Calculated properties

- Ta5Pt [C2/m], (100) surface, 9.6 Å film: r2SCAN+SOC (remark: doubtful: the cells may differ in a second way, such as a distortion that only some of them made, so their differences needn't come from the stated change) work function φ 4.04 eV